Computed values

With DFT (PBEsol), we obtain for Hf2CO (P4/nmm) (using the Hf2CN cell parameters) a density of states within about 0.2 eV of the Fermi energy of 0.333 states/eV per atom.
With WC, we obtain for ZrNbCSi (P-3m1) a density of states within about 0.2 eV of the Fermi energy of 0.402 states/eV per atom.